r2SCAN-D4//ωB97X-D3(BJ) run on gas-phase dissociative ionization e⁻ + GeCl2(NMe3) → GeCl(NMe3) + Cl⁺ + 2 e⁻ (remark: not checked against measurements) finished: thermochemical reaction threshold ΔE(0 K) = 17.19 eV
r2SCAN-D4//ωB97X-D3(BJ) run on gas-phase dissociative electron attachment e⁻ + AsCl2(OEt) → AsCl(OEt)⁻ + Cl (remark: not checked against measurements) finished: thermochemical reaction threshold ΔE(0 K) = 2.19 eV